DFT results

Formula & System & Theory & Remark & Result \\
\hline
atomic Cl adsorbed on amorphous InGaZnO4 with 6.9 OH per nm² & coverage 0.86 per nm² & r²SCAN+rVV10 & one small patch, and a learned potential made the glass; the surface is metastable, as it has a lower form & net QTAIM charge of the adsorbate -0.67 e; change in vacuum level on adsorption 0.19 eV; absolute Hirshfeld spin moment of the adsorbate 0.00 μ_B \\
α-cristobalite SiO2(101) with 4.9 single silanols per nm² & Ru atom (in a molecule with no bond to the surface; bonded to 10 C) of intact adsorbed RuCp2, coverage 0.61 per nm² & r²SCAN ΔSCF on r²SCAN+rVV10 geometries & its lab check passed, but had no case like this; its calibration, in a metal, may not carry over; less sure for a transition metal in a compound & Ru 3d5/2 core ionization energy (relative to the vacuum level of the surface with no adsorbate, calibrated using one experimental peak) 285.95 eV \\
monoclinic hafnium(IV) oxide & hydrogen interstitial adjacent to a nitrogen-on-oxygen substitution, charge -1, spin 1/2, on the O site with 3 Hf at a mean 2.08 Å, about C1 symmetry, nucleus: O with 4 Hf at 2.11 to 2.26 Å, 2.2 Å from the atom with the most spin & r²SCAN on HSE06 geometries & this charge is never the stable one; in a test radical the isotropic part was over 25% off the all-electron value & isotropic hyperfine parameter a for ¹⁷O -5.59 MHz; electron–nuclear dipolar coupling constant T for ¹⁷O (A∥ = A$_{iso}$ + 2T) -5.49 MHz \\